Calculated properties

Q: What does r2SCAN give for orthorhombic HgZn2S3 (Fdd2, #43)?
A: The ⟨q_Bader⟩(Hg) is 0.59 e, the ⟨q_Bader⟩(Zn) is 0.97 e and the ⟨q_Bader⟩(S) is -0.84 e.

Q: What does r2SCAN give for NiIrGe2 (Pmc21)?
A: The ⟨q_Bader⟩(Ni) is -0.11 e, the ⟨q_Bader⟩(Ir) is -0.66 e and the ⟨q_Bader⟩(Ge) is 0.38 e.

Q: What does r2SCAN+rVV10 give for Sc4NIBr4 (C2/m)?
A: The ⟨q_Bader⟩(Sc) is 1.51 e, the ⟨q_Bader⟩(N) is -2.21 e, the ⟨q_Bader⟩(I) is -0.75 e and the ⟨q_Bader⟩(Br) is -0.77 e.

Task: estimate the r2SCAN result for triclinic Zn6Ga2Al (P-1, #2).
Answer: ⟨q_Bader⟩(Zn) -0.03 e, ⟨q_Bader⟩(Ga) -0.29 e and ⟨q_Bader⟩(Al) 0.73 e

Task: estimate the r2SCAN result for tetragonal BaCu2Al9 (I4_1/amd, #141).
Answer: ⟨q_Bader⟩(Ba) 1.07 e, ⟨q_Bader⟩(Cu) -1.55 e and ⟨q_Bader⟩(Al) 0.22 e

Task: estimate the r2SCAN result for tetragonal Ni3Pt4Zn (I4/mmm, #139).
Answer: ⟨q_Bader⟩(Ni) 0.42 e, ⟨q_Bader⟩(Pt) -0.49 e and ⟨q_Bader⟩(Zn) 0.69 e

Task: estimate the r2SCAN result for orthorhombic rubidium molybdate (Pnma, #62).
Answer: ⟨q_Bader⟩(Rb) 0.88 e, ⟨q_Bader⟩(Mo) 2.64 e and ⟨q_Bader⟩(O) -1.10 e

Q: What does r2SCAN give for rhombohedral Ir2CuSn4 (R-3m, #166)?
A: The ⟨q_Bader⟩(Ir) is -1.29 e, the ⟨q_Bader⟩(Cu) is -0.06 e and the ⟨q_Bader⟩(Sn) is 0.66 e.

Q: What does r2SCAN+rVV10 give for tetragonal K2SCl4 (I4/mmm, #139)?
A: The ⟨q_Bader⟩(K) is 0.87 e, the ⟨q_Bader⟩(S) is 0.39 e and the ⟨q_Bader⟩(Cl) is -0.53 e.

Task: estimate the r2SCAN result for hexagonal LaPd2Ga3 (P6/mmm, #191).
Answer: ⟨q_Bader⟩(La) 1.53 e, ⟨q_Bader⟩(Pd) -0.74 e and ⟨q_Bader⟩(Ga) -0.02 e

Task: estimate the r2SCAN result for La3AgSiS7 (P63).
Answer: ⟨q_Bader⟩(Ag) 0.25 e, ⟨q_Bader⟩(La) 1.96 e, ⟨q_Bader⟩(Si) 2.71 e and ⟨q_Bader⟩(S) -1.26 e

Q: What does r2SCAN give for trigonal Rb3CaCd2F9 (P-3m1, #164)?
A: The ⟨q_Bader⟩(Rb) is 0.91 e, the ⟨q_Bader⟩(Ca) is 1.66 e, the ⟨q_Bader⟩(Cd) is 1.49 e and the ⟨q_Bader⟩(F) is -0.82 e.